With DFT-r2SCAN, we obtain for Ce5O16Zr3 in C222, #21 a bulk modulus K of 165 GPa. Calculations on dichromium pentafluoride (Cr2F5) in C2/c, #15 with DFT-r2SCAN yield a formation enthalpy of -2.95 eV/atom. Calculations on N2O3Ti3 in Cmcm, #63 (temperature: 300, grain: 20, mass of: Ti, mass: 91.2) with Boltzmann equation in the hybrid HSE06, with Ti's mass set to 91.2 yield a κl,avg (grain size 20 nm, T = 300 K, BTE/HSE06, mass of one species changed) of 3.71 W/(m·K). With DFT-HSE06, we obtain for Li2O25Ti12 in P1, #1 an atomic volume of 12.4 Å³/atom. With r2SCAN+rVV10, we obtain for the (20-1) Al2Te5 surface in C2/m, #12 a specific surface energy of 0.14 J m-2. With r2SCAN+rVV10, we obtain for CuEr3GeS7 in P63, #173 a formation enthalpy of -1.69 eV/atom. Calculations on Sc3MoN4 in P-1 with DFT-r2SCAN yield a magnetic moment per atom of 0.00 μB/atom. Calculations on MnSiSm in P4/nmm, #129 with DFT-r2SCAN yield a formation enthalpy of -0.65 eV/atom. With DFT-HSE06, we obtain for Zn2GeS4 in I-42m a calculated minimum direct energy gap of 3.62 eV and a calculated band gap in the presence of spin-orbit coupling of 3.60 eV. Calculations on La2ZnO4 in Pnma with an optimally tuned hybrid with spin-orbit coupling yield a calculated band gap Eg of 5.11 eV. With r2SCANh, we obtain for AlGa3O6 in R-3, #148 a magnetic moment per atom of 0.00 μB/atom. With DFT-r2SCAN, we obtain for CTiZr in Imma, #74 (spin-orbit: if heavy) an electrical resistivity of a square nanowire 8 nm wide at 300 K (r2SCAN, with any SOC correction) of 58.1 μΩ cm. With DFT-r2SCAN, we obtain for CaCu10Zn2 in Fmmm a mass density of 7.73 g/cm3, an E_hull (compound itself excluded from the hull) of 38 meV atom⁻¹, a cohesive energy per atom of 3.44 eV/atom and a density of states at the Fermi level of 0.32 per eV per atom. Calculations on AlRb6Sb3 in P21/m, #11 with PBEsol, with HSE06's band energies yield an acoustic-phonon resistivity share ρac/ρ for electrons (nearest 5%) of 0.00 %, an electron momentum scattering time of 24 fs, an electron mobility along the highest-mobility axis (full matrix elements) of 210 cm² V⁻¹ s⁻¹, an absolute value of the Seebeck coefficient S at n = 10¹⁸ cm⁻³ (n-type, same model) of 310 uV/K, a conduction-band density-of-states mass from the HSE06 band structure of 0.23 m0 and an n-type weighted mobility μn(md*/m0)^(3/2) of 19 cm² V⁻¹ s⁻¹. With Meep, on r2SCAN with the gap of HSE06, we obtain for Ba2O6PrSb in R-3, #148 an extinction ratio of the wire-grid polarizer at 193 nm of 3.5 dB and a transmittance of the wire-grid polarizer at 193 nm of 69 %. With r2SCAN+rVV10, we obtain for the (10-10) CsPrS2 surface in P63/mmc, #194 a specific surface energy of 0.57 J m-2. Calculations on the (221) B2Nb3 surface in P4/mbm, #127 with DFT-r2SCAN yield a specific surface energy of 3.23 J m-2. Calculations on In3O6V in R3, #146 (temperature: 300) with r2SCAN+U yield a relative weight of four-phonon processes in the scattering of heat-conducting phonons at 300 K (r2SCAN+U Boltzmann transport) of 3.0 %, a phonon mean free path at 50% cumulative lattice thermal conductivity at 300 K (BTE, r2SCAN+U) of 45.1 nm and an enhancement of lattice thermal conductivity by isotopic purification at 300 K (r2SCAN+U) of 0.06 %. Calculations on Pr6Ni2N in P21/c with DFT-r2SCAN yield an atomic volume of 26.3 Å³/atom. With DFT-r2SCAN, we obtain for PrTl2 in Cmmm, #65 an atomic volume of 28.9 Å³/atom. With DFT-r2SCAN, we obtain for Rh3Ti2 in I4/mmm, #139 a mass density of 9.15 g/cm3, an E_hull (compound itself excluded from the hull) of 81 meV atom⁻¹, a cohesive energy per atom of 5.88 eV/atom and a density of states at the Fermi level of 0.74 per eV per atom. With DFT-r2SCAN, we obtain for BiSc2Se in R-3m, #166 an atomic volume of 23.6 Å³/atom. With DFT-r2SCAN, we obtain for HoO3Rh perovskite a formation enthalpy of -2.48 eV/atom. Calculations on Be2CaN2 in I4/mcm, #140 with DFT-HSE06 yield a calculated band gap Eg of 3.68 eV.